## Mo(CO)₆ on F-functionalized α-cristobalite SiO₂(101) (4.9 F per nm²), non-dissociative adsorption, θ = 0.61 nm⁻²
r2SCAN+rVV10 results
nearest nonbonded approach of adsorbate O to surface Si: 3.40 Å